Computed values

With r2SCAN+D3(BJ), we obtain for trigonal BaSi2 (space group P-3m1, #164) (+1.5% biaxial strain in (11-20), no Poisson relaxation) a DOS within ~0.2 eV of E_F of 0.266 states/eV per atom and an average v_F of 5.710 10⁵ m/s.
Calculations on PtSe8Sn2Zr (space group P2/m, #10) with BEEF-vdW yield a computed direct band gap of 0.393 eV.